[r2SCAN] GdVO3 in Pnma: volume = 11 Å³/atom
[Boltzmann equation in r2SCAN+rVV10] orthorhombic InS in Pnnm: share of the lattice thermal conductivity that is tunnelling between modes at 300 K by the Boltzmann equation in r2SCAN = 1.71 %, ratio of the best direction's lattice thermal conductivity to the worst's at 300 K by the Boltzmann equation in r2SCAN = 2.35, lattice thermal conductivity in its worst direction at 300 K by the Boltzmann equation in r2SCAN = 3.38 W/(m K), mean width of the phonons, as a share of their frequency, at 300 K by the Boltzmann equation in r2SCAN = 1.94 %, mean lattice thermal conductivity in r2SCAN with dispersion forces at 300 K = 5.66 W/(m K)